wurtzite AlN co-doped with In (12.5% of cation sites) and La (12.5% of cation sites) (zero external stress, random alloy modelled by one Al36In6La6N48 SQS, no domain walls) was studied in GGA-PBEsol (remark: not checked against measurements), where its elastic constant C11 equals 272 GPa, its elastic constant C12 equals 123 GPa, its elastic constant C13 equals 104 GPa, its elastic constant C33 equals 272 GPa and its elastic constant C44 equals 74 GPa.

Within LAK ΔSCF on r²SCAN geometries, an O atom (neighbours Ga at 1.81 Å (which has 4 O), Ga at 1.99 Å (5 O), In at 2.10 Å (6 O)) in a-InGaO (In:Ga = 3:1) (quenched, defect-free, sample ID 2) (remark: not checked against measurements; a learned potential made the glass) is found to have an O 1s core-level binding energy shift relative to the O average in the defect-free film of 0.17 eV.

An In atom (bonded to 6 O; 3.59 Å from the defect) at interstitial H (charge -1; as H on metal; nearest metals In at 1.8 Å, In at 2.2 Å, Zn at 2.4 Å, In at 2.5 Å and In at 3.1 Å) in amorphous In-Ga-Zn-O (In:Ga:Zn = 4:2:3) was studied in r²SCAN (remark: not checked against measurements; a learned potential made the glass; usually not the lowest form at this charge; without the cell's charged background, about 0.2 eV higher per unit of positive charge; with the core hole its sign may differ), where its In 1s binding energy shift without final-state effects, relative to the In average in the defect-free film equals -0.66 eV and its In 1s binding energy shift in the initial-state approximation, relative to the same atom without the defect equals -0.15 eV.

Within r²SCAN+rVV10, a surface Si atom (bonded to 3 O, and to F of the adsorbate; 1.7 Å below the adsorbate-free surface's top heavy atom) beside reacted F2 (split into F (on Si) and FHO (with OH from the slab, with no bond to the surface)) on a-SiO2 (4.1 OH/nm²) (coverage = 0.69/nm2) (remark: one small patch, and a learned potential made the glass; the surface is metastable, as it has a lower form; other products may be lower) is found to have a minimum bond distance r_min(Si–O) of 1.60 Å, a longest Si–O bond length of 1.64 Å and a bond length between surface Si and adsorbate F of 1.57 Å.

Within ωB97M-V//ωB97X-D3(BJ), gaseous Rh(thd) (name: (2,2,6,6-tetramethyl-3,5-heptanedionato)rhodium) (remark: not checked against measurements; a ground state's spin is unsure; spin-contaminated) is found to have a vertical ionization potential of 6.94 eV, an AIE of 6.82 eV, an electron affinity (vertical) of 0.34 eV, an adiabatic electron affinity EA_ad of 0.63 eV and an E(neutral) − E(anion) at the anion's equilibrium geometry of 0.71 eV.

electron-induced heterolytic cleavage of gas-phase NBr into the N cation and the Br anion was studied in ωB97M-V//ωB97X-D3(BJ) (remark: not checked against measurements), where its Eth (thermochemical, 0 K) equals 13.41 eV.

A surface O atom (bonded to 2 Hf, and to Hf of the adsorbate; 0.6 Å below the adsorbate-free surface's top heavy atom) beside the adsorbed product of the step O-HfBr3* + H2O → O-HfBr2(OH)* + HBr (earlier: HfBr4 binds at O-H and loses Br as HBr) on (-111)-oriented monoclinic HfO2 after surface hydroxylation (2.3 × 10¹⁴ terminal and 2.3 × 10¹⁴ bridging OH groups/cm²) (coverage = 0.76/nm2) was studied in r²SCAN on r²SCAN+rVV10 geometries (remark: the product may have lower forms), where its O Bader charge (ground state) equals -1.28 e and its q_Bader(O) with the core hole (hole charge included) equals -0.78 e.

Within PBE0-D3(BJ)//ωB97X-D3(BJ), the gas-phase dissociation YCl3(NCMe) → YCl2(NCMe) + Cl (NCMe: acetonitrile) (remark: not checked against measurements) is found to have a 0 K bond dissociation energy of 5.01 eV.

a single Rh adatom at an A step (with a square microfacet) of Cu(111) was studied in transition-state theory on RPBE with r²SCAN+rVV10's prefactor (remark: the same calculation in r2SCAN+rVV10 missed its lab check on barriers; the adatom is metastable, as it's lower once it enters or rearranges the surface; the prefactor is assumed, and may be tenfold off; only a scale, as the barrier is under 3 kT), where its exchange rate per path for step descent at 100 °C equals 1.1e+11 s⁻¹, its exchange rate per path for step descent at 250 °C equals 2.6e+11 s⁻¹ and its exchange rate per path for step descent at 400 °C equals 4.2e+11 s⁻¹.

O on N's site next to a vacancy of Al in wurtzite AlN (space group P63mc) (charge 0, spin 1, about Cs symmetry, nucleus: Al with 4 N at 1.87 to 1.89 Å, 1.87 Å from the atom with the most spin, mean of 2 alike, the higher in isotropic coupling's size of 2 such) was studied in HSE06 (remark: the isotropic part lacks core polarization), where its isotropic ²⁷Al HFCC equals -14.0 MHz and its ²⁷Al anisotropic hyperfine constant b (A∥ = a + 2b) equals 0.62 MHz.

Glide on (0001) with slip vector 1/3[1-100] in Ti (space group #194) (εzz = −3% (z ∥ plane normal), enthalpy at the corresponding fixed σzz) was studied in RPBE on r²SCAN geometries (remark: not checked against measurements), where its unstable stacking energy, atoms relaxed only perpendicular to the fault plane equals 453 mJ/m² and its generalized stacking fault energy (GSFE) at the end of the slip path, relaxed only normal to the fault plane equals 341 mJ/m².

interstitial hydrogen in amorphous indium gallium zinc oxide (In:Ga:Zn = 1:1:2) was studied in HSE06 (remark: a learned potential made the glass; the activation energy is too high, to judge by measurements), where its σ(Em) for long-range migration from the deepest site, over samples, q = +1 equals 0.16 eV.

Within GGA-PBEsol, interstitial F at the (131) twin boundary in C54 TiSi2 (1 solute atom per 0.73 nm², axes chosen with a < b < c) (remark: not checked against measurements) is found to have a Rice-Wang strengthening energy per solute atom (positive = strengthening, negative = embrittling), solute left at its as-cleaved site of -2.69 eV.

Within HSE06 on r²SCAN+rVV10 geometries, a (111) superlattice of perovskite SrTiO3 and BaTiO3 (2 and 2 cation planes in turn, stress-free, space group Cm) (remark: not checked against measurements) is found to have a calculated E_gap of 3.61 eV.

An Al–O defect pair (Al_{Zn}–O_{i}) in InGaZnO4 (space group #10) (Ga/Zn row ordering, q = -1, O site with 2 Ga neighbors at 1.89–1.90 Å and 2 Zn neighbors at 1.99–2.34 Å) was studied in r²SCAN (remark: such values missed their lab check), where its initial-state O 1s core-level binding energy shift relative to the pristine crystal for an atom 3.1 Å from the defect center equals -0.47 eV, its initial-state O 1s core-level binding energy shift relative to the pristine crystal for an atom 3.3 Å from the defect center equals -0.81 eV, its initial-state O 1s BE shift vs. pristine bulk (one atom at 3.7 Å from the defect center, lower-valued of 2 distinct environments there) equals -0.83 eV, its O 1s BE(defective) − BE(pristine), initial state only, single atom, higher-valued of 2 kinds of site at 3.7 Å from the defect centre equals -0.60 eV and its initial-state O 1s core-level binding energy shift relative to the pristine crystal for an atom 5.7 Å from the defect center equals -0.69 eV.

the gas-phase dissociation SiF2(OiPr)⁺ → SiF2 + OiPr⁺ (rearranged) was studied in ωB97M-V//ωB97X-D3(BJ) (remark: not checked against measurements; unsure, as CCSD(T) disagrees), where its ΔE of dissociation at 0 K equals 0.82 eV.

Within rev-vdW-DF2//r²SCAN+rVV10, the reaction [C5H7O2]* + Mo(PhEt)2 → [C5H7O2]Mo(PhEt)* + PhEt (Mo(PhEt)2 = bis(ethylbenzene)molybdenum) at a full inhibitor layer of acetylacetone (enol) (bound by Hacac + NH2* → C5H7O2* + NH3; 3.4 per nm²) on amorphous Si3N4, surface groups: 4.3 NH2/nm² + 4.3 NH/nm² (lateral cell area: 1.16 nm²) (remark: not checked against measurements; its edge-sharing tetrahedra may be unusually reactive; its electronic state is in doubt; one patch of a glass that a learned potential made; the slab has a lower form) is found to have an overall reaction energy, separated reactants to separated products of 1.32 eV.

Within r²SCAN, an O atom (bonded to 2 Ga and 1 Zn; 3.78 Å from the defect) at an O vacancy holding one H (charge -1; as H on metal; the missing O was bonded to 3 Ga; nearest metals Ga at 1.4 Å, Ga at 1.6 Å, Ga at 2.2 Å, Ga at 3.4 Å and Zn at 3.4 Å) in a-GaZnO (Ga:Zn = 2:1) (remark: such values missed their lab check; a learned potential made the glass; metals trap two of the electrons, and in HSE06 such forms are almost never as stable as charge +1) is found to have a ¹⁷O C_Q of 5.10 MHz and an asymmetry parameter of the nuclear quadrupole interaction of 0.66.

dissociative electron attachment to gas-phase Al(SiH3)2 producing Al(SiH3)⁻ and SiH3 was studied in ωB97M-V//ωB97X-D3(BJ) (remark: not checked against measurements), where its Eth (thermochemical, 0 K) equals 0.98 eV.

Si-alloyed polar Pca2₁ HfO2 with Si on 6.25% of cation sites ((001) film with εxx = εyy = -2% in the film plane, one Hf30Si2O64 SQS supercell, homogeneous reversal, former spacer layers carrying the polarization afterwards and former polar layers acting as spacers) was studied in r²SCAN+rVV10, where its anion switching displacement relative to the cations (mean) equals 0.508 Å and its mean effective charge of an anion over its switching displacement equals -1.98 e.

Within HSE06, a dangling bond on Ge bonded to three Ge atoms near the interface of nitrogen-incorporated GeO2 on Ge(001) (0.9 Å into the Ge from interface 1, total charge 0, reaction: Ge• + H2 → Ge-H + H) (remark: one path at one site in one model; the released atom ends up bonded, not free; not checked against measurements) is found to have an Ea (forward) of 0.96 eV.

Within optB88-vdW//r²SCAN+rVV10, the reaction [C4H9S]* + Mo(MeCp)(CO)2(NO) → [C4H9S]Mo(MeCp)(CO)(NO)* + CO (Mo(MeCp)(CO)2(NO) = dicarbonyl(methylcyclopentadienyl)(nitrosyl)molybdenum) at a full inhibitor layer of butanethiol (bound by BuSH → C4H9S* + ½ H2; 5.9 per nm²), less one molecule per cell, on pristine Mo(110) (lateral cell area: 1.54 nm²) (remark: not checked against measurements; other bonds change too) is found to have a reaction energy with the products still adsorbed, referenced to the separated reactants of -2.14 eV and an overall reaction energy, separated reactants to separated products of 0.83 eV.

Within r²SCAN+rVV10//rev-vdW-DF2, the reaction 3 Ni2Si(s) + Si3H8(g) → 6 NiSi(s) + 4 H2(g) (remark: not checked against measurements) is found to have a ZPE-uncorrected reaction energy (electronic energies only) of -1.71 eV, a ΔrG at 200 °C, pi = 1 bar for every gas of -3.09 eV, a ΔrG at 300 °C, pi = 1 bar for every gas of -3.33 eV and a ΔrG at 400 °C, pi = 1 bar for every gas of -3.59 eV.

w-GaN:Sc with Sc at 8.33% of cation sites ((0001) film, +1% epitaxial strain, one Ga44Sc4N48 SQS supercell) was studied in r²SCAN+rVV10 (remark: not checked against measurements), where its a-axis length equals 3.237 Å and its unit-cell edge c equals 5.156 Å.